Sn₅Ge₃P₈ (Cm) was studied in DFT-LDA (remark: doubtful: it includes the strain energy of another functional's geometry), where its enthalpy of mixing ΔH_mix from the R3̄m end members GeP and SnP equals 18.38 meV/atom.